Crystal & Space group & Case & Method & Remark & ¹⁹⁵Pt dipolar hyperfine constant A$_{dip}$ (A$_{∥}$ = A$_{iso}$ + 2A_dip) [MHz] \\
\hline
zinc-blende GaP & F-43m & Pt on Ga's site, charge -2, spin 1/2, about Cs symmetry, nucleus: Pt with 4 P at 2.32 to 2.33 Å, part of the defect and with the most spin & PBEsol on HSE06 geometries & transition-metal guests' couplings missed their lab check; the orbital term is left out, and may be large & 226 \\
3C-SiC & F-43m & Pt on Si's site, 3C polytype, charge +1, spin 1/2, about C1 symmetry, nucleus: Pt with 4 C at 2.01 to 2.03 Å, part of the defect and with the most spin & HSE06 hybrid DFT & transition-metal guests' couplings missed their lab check; the orbital term is left out, and may be large & 338 \\